| formula | space group | case | theory | volume [Å³ per atom] |
|---|---|---|---|---|
| ZrHf4N5 | R-3m, No. 166 | - | PET-MAD-S 1.6 (machine-learned potential) | 12 |
| Ga2PAs | Pmn2_1, No. 31 | biaxially strained by -2% in the (001) plane | PET-OMat-S (machine-learned potential) | 22 |